Calculated properties

Bi8NaKO12I2 in Immm by PBEsol (remark: doubtful: the cell and its end members may not have kept one structure) => excess enthalpy over a mechanical mixture of P6/mmm KBi4O6I and P6/mmm NaBi4O6I 0.111 meV per atom